LAK ΔSCF on r²SCAN geometries gives an In atom (neighbours O at 2.06, 2.10, 2.10, 2.14, 2.20 and 2.56 Å; nearest metal Ga at 3.10 Å; 2.64 Å from the defect) at interstitial H (charge +1; as a hydroxyl; nearest metals In at 2.6 Å, In at 2.6 Å, Ga at 2.8 Å, Zn at 3.1 Å and In at 3.1 Å) in amorphous InGaZnO4 of low density (5.53 g/cm³) (remark: not checked against measurements; a learned potential made the glass; includes a lasting rearrangement of the glass; without the cell's charged background, about 0.2 eV higher per unit of positive charge) an In 3d chemical shift in binding energy, referenced to the average of all In sites in the defect-free film of -0.30 eV.
r²SCAN ΔSCF predicts that an In atom (neighbours O at 2.02, 2.09, 2.10, 2.19 and 2.29 Å; nearest metal In at 3.22 Å; 2.44 Å from the defect) at an O vacancy (charge +2; the missing O was bonded to 1 In and 2 Ga; nearest metals Ga at 2.1 Å, In at 2.4 Å, Ga at 2.6 Å, In at 3.3 Å and In at 3.3 Å) in amorphous In-Ga oxide (In:Ga = 2:1) (remark: not checked against measurements; a learned potential made the glass; without the cell's charged background, about 0.2 eV higher per unit of positive charge) has an In 3d chemical shift in binding energy, referenced to the average of all In sites in the defect-free film of 0.09 eV.
r²SCAN ΔSCF predicts that a gallium–vacancy defect pair (GaIn–VIn) in c-In2O3 (charge -3, on the In site with 6 O at 2.18 Å and the In site with 6 O at 2.13 to 2.23 Å, atom: In with 6 O at 2.08 to 2.31 Å, 3.3 Å from the defect) (remark: such values missed their lab check, which had only other elements) has an In 3d core-level shift relative to the same site in the perfect crystal of -1.24 eV, an In 3d BE shift referenced to the mean over In sites in the pristine host of -1.23 eV, an In 3d initial-state CLS vs. the equivalent site in defect-free bulk of -1.25 eV and a final-state contribution to the In 3d core-level shift relative to the same site in the perfect crystal of 0.01 eV.
HSE06 ΔSCF on r²SCAN geometries gives an In atom (neighbours O at 2.08, 2.14, 2.16, 2.24, 2.26 and 2.29 Å; nearest metal Ga at 2.99 Å; 2.6 Å from the defect) at interstitial H (charge +1; as a hydroxyl; nearest metals In at 2.6 Å, In at 2.7 Å, In at 2.7 Å, Ga at 2.9 Å and In at 3.0 Å) in non-crystalline In–Ga–Zn oxide with [In]:[Ga]:[Zn] = 10:1:1 (remark: not checked against measurements; a learned potential made the glass; without the cell's charged background, about 0.2 eV higher per unit of positive charge) an In 3d chemical shift in binding energy, referenced to the average of all In sites in the defect-free film of 0.33 eV.
HSE06 ΔSCF on r²SCAN geometries predicts that an In atom (with a share of the trapped electrons; neighbours O at 2.11, 2.20, 2.28 and 2.28 Å; nearest metal In at 2.91 Å; 2.24 Å from the defect) at an O vacancy (charge 0; the missing O was bonded to 4 In; nearest metals In at 1.9 Å, In at 2.2 Å, In at 2.6 Å, In at 2.7 Å and Zn at 3.2 Å) in non-crystalline In–Ga–Zn oxide with [In]:[Ga]:[Zn] = 2:1:1 (remark: not checked against measurements; a learned potential made the glass) has an In 3d chemical shift in binding energy, referenced to the average of all In sites in the defect-free film of -0.68 eV.